We ran rev-vdW-DF2 on breakdown of Co(PF3)3 already adsorbed on Co/Si-terminated CoSi2(110) into Co(PF3)2* and PF3* (remark: this method missed its lab check) and found that its activation barrier relative to the adsorbed reactant is 0.82 eV.
We ran optB88-vdW//rev-vdW-DF2 on Al(dmap)I2(ads) → AlI2(ads) + dmap(ads) on Al-terminated NiAl(100) (dmap: 1-dimethylamino-2-propoxide) (remark: the same calculation in rev-vdW-DF2 missed its lab check; close to its periodic image, so may depend on the cell's size) and found that its activation barrier relative to the adsorbed reactant is 0.70 eV and its transition-state level on the energy profile, with the gas-phase reactant as zero is -2.37 eV.
When the reaction CCHCHC* → CHCHC* + C* on Pt(111) is calculated with r2SCAN+rVV10//rev-vdW-DF2 (remark: the same calculation in rev-vdW-DF2 missed its lab check), the activation barrier relative to the adsorbed reactant is 1.87 eV.
When the elementary step Al(CH3)Cl2* + * → Al(CH3)Cl* + Cl* on Co(0001) is calculated with r2SCAN+rVV10//rev-vdW-DF2 (remark: the same calculation in rev-vdW-DF2 missed its lab check; a bond is so stretched that an adsorbate may be little more than its pieces; further bonds break past the saddle; the top lies below the separated reactants or products), the activation barrier relative to the adsorbed reactant is -0.02 eV.
When the reaction Ru(dmbd)(CO)3* → Ru(CH3C(CH2)C(CH2)CH2)(CO)3* + H* on Al-terminated RuAl(100) precovered with 22.3 Ru per nm² (1.61 nm² cell, dmbd: 2,3-dimethylbutadiene) is calculated with optB88-vdW//rev-vdW-DF2 (remark: the same calculation in rev-vdW-DF2 missed its lab check on clean surfaces' barriers; an adsorbed state may be short-lived; it may split as it lands; the search may have missed a lower arrangement of the layer), the activation barrier relative to the adsorbed reactant is 0.35 eV.
We ran optB88-vdW//rev-vdW-DF2 on the reaction SiH4* → SiH3* + H* on Si-terminated tetragonal WSi2(112) precovered with 4.8 CH3 per nm² (1.24 nm² cell) (remark: the same calculation in rev-vdW-DF2 missed its lab check on clean surfaces' barriers; the saddle is mainly another motion than the bond's breaking) and found that its activation barrier relative to the adsorbed reactant is 0.81 eV, its reverse activation energy relative to the separately adsorbed products is 0.95 eV and its transition-state level on the energy profile, with the gas-phase reactant as zero is 0.57 eV.
When SiH2Cl2(ad) → SiH2Cl(ad) + Cl(ad) on Ni/Si-terminated NiSi(111) precovered with PF3 at 2.6 × 10¹⁴ cm⁻² (supercell area of 1.16 nm²) is calculated with RPBE//rev-vdW-DF2 (remark: the saddle is mainly another motion than the bond's breaking; the reactant is unbound in this method, so this means little), the activation barrier relative to the adsorbed reactant is 0.87 eV.
We ran optB88-vdW//rev-vdW-DF2 on the reaction Mo(CO)2* → Mo(CO)* + CO* on Mo(110) precovered with 11.6 C per nm² (1.12 nm² cell) (remark: the same calculation in rev-vdW-DF2 missed its lab check on clean surfaces' barriers; the surface itself rearranges; the layer rearranges into a lower form than its reference; the layer has a lower arrangement that the search missed; counts from the reactant's rearranged layer; the search may have missed a lower arrangement of the layer; may include a further rebuilding of the surface) and found that its activation barrier relative to the adsorbed reactant is 1.26 eV and its reverse activation energy relative to the separately adsorbed products is 0.75 eV.